Computed values

compound & space group & system & method & result \\
\hline
SbSeS & C2/m, #12 & at a pressure of 1.5 GPa & PBE+D3(BJ) & lattice parameter along the a axis 15.73 angstrom; lattice parameter b 3.945 angstrom; unit cell dimension c 11.11 angstrom; D$_{calc}$ 5.574 g/cm³; average distance from each atom to its closest neighbor 2.465 angstrom; shortest Se–neighbor distance in the first coordination shell 2.386 angstrom \\
Cs4Rb2Co2O5 & C2/m & - & PBE+U & lattice parameter along the a axis 7.304 angstrom; lattice parameter b 12.38 angstrom; unit cell dimension c 7.230 angstrom; lattice angle β of the conventional cell 94.80 ° \\